Calculated properties

According to rev-vdW-DF2 on r2SCAN+rVV10 geometries, single Bi atom on freestanding monolayer 1H-MoSe$_{2}$ with one Mo and three adjacent Se atoms removed from the upper face (remark: not checked against measurements; leaving the opening costs more) has a barrier to pass through the sheet from where it lands (from above) of 1.32 eV and a barrier to pass through the sheet from where it lands (from below) of 1.25 eV.
According to HSE06+rVV10 on r2SCAN+rVV10 geometries, In adatom on free-standing 1L 1H-MoS$_{2}$ with one V_Mo point defect (remark: not checked against measurements; a trap on the path costs more to leave; leaving the opening costs more; this method shows no barrier at that structure) has a barrier to pass through the sheet from where it lands of -0.01 eV.
At the RPBE on r2SCAN+rVV10 geometries level, single K atom on freestanding monolayer 1H-WSe$_{2}$ with one W and its six coordinating Se atoms removed (remark: not checked against measurements; the empty opening is metastable; leaving the opening costs more) shows a barrier to pass through the sheet from where it lands of 0.93 eV.
According to r2SCAN+rVV10, one Al atom on an ideal, vacancy-free GaS ML membrane (freestanding) (remark: not checked against measurements) has a barrier to pass through the sheet from where it lands of 1.22 eV.
At the HSE06+rVV10 on r2SCAN+rVV10 geometries level, one lead atom on an unsupported, defect-free monolayer of 1H-MoS$_{2}$ (remark: not checked against measurements; assumes that the spin changes freely) shows a barrier to pass through the sheet from where it lands of 6.46 eV.
At the RPBE on rev-vdW-DF2 geometries level, Al adatom on free-standing 1L 1H-TaS$_{2}$ with one V_Ta point defect (remark: not checked against measurements; leaving the opening costs more) shows a barrier to pass through the sheet from where it lands of 0.01 eV and a barrier to pass through the sheet from its deepest site of 0.04 eV.
At the rev-vdW-DF2 on r2SCAN+rVV10 geometries level, one Rh atom on free-standing pristine monolayer InSe (remark: not checked against measurements; a trap on the path costs more to leave) shows a barrier to pass through the sheet from where it lands of 0.48 eV.
According to r2SCAN+rVV10, free-standing monolayer 1H-MoS$_{2}$ with a 21.8°, Mo-Mo-bonded 5-7 tilt boundary and one adsorbed Cu atom (remark: not checked against measurements; leaving the opening costs more) has a barrier to pass through the sheet from where it lands of 1.14 eV and a barrier to pass through the sheet from its deepest site of 1.14 eV.
According to RPBE on r2SCAN+rVV10 geometries, one Mo atom on free-standing pristine monolayer 1H-WSe2 (remark: not checked against measurements; a trap on the path costs more to leave; assumes that the spin changes freely) has a barrier to pass through the sheet from where it lands of 0.91 eV.